We ran PBEsol on HSE06 geometries on an As-for-N substitution (AsN) in 2H-AlN (charge +2, spin 1, about Cs symmetry, nucleus: Al with 4 N at 1.85 to 2.15 Å, 1 As at 2.49 Å and 3 Al at 2.62 Å, 2.49 Å from the atom with the most spin) and found that its quadrupole coupling constant C_Q(²⁷Al) is 14.9 MHz and its N↑ − N↓ in the atom's Voronoi cell is 0.045 electrons.
We ran DD-PBE0 on HSE06 geometries on Hf on Al's site in alpha-Al2O3 (R-3c) (charge 0, spin 1/2, about C3 symmetry, nucleus: Al with 6 O at 1.82 to 1.99 Å, 2.91 Å from the atom with the most spin, mean of 3 alike) (remark: the sign means little, as η is near 1) and found that its quadrupole coupling constant C_Q(²⁷Al) is -2.56 MHz.